Simulation summary

| Crystal | Case | Functional | Remark | Mean change on doping in the bond vectors of cation layer 7, counted from the polarization's positive face [angstrom] |
|---|---|---|---|---|
| free-standing wz-GaN(0001) (bulk space group P6_3mc, thickness of 7 cation layers) | 2×2 cell, with 3 × (OH⁻ added on the positive face and H⁺ added on the negative face), doped with 1 Al for Ga per 35 Å² cell, dopants in the middle layers | r2SCAN+rVV10 | not checked against measurements | 0.00 |
| a free-standing (0001) film of 7 cation layers cut from wurtzite (P63mc) ZnO | 2×2 cell, with 2 × (OH⁻ added on the positive face and H⁺ added on the negative face), doped with 2 N for O and 1 O vacancy per 36 Å² cell, dopants in the outermost cation layer at the polarization's positive face | r2SCAN+rVV10 | not checked against measurements | 0.00 |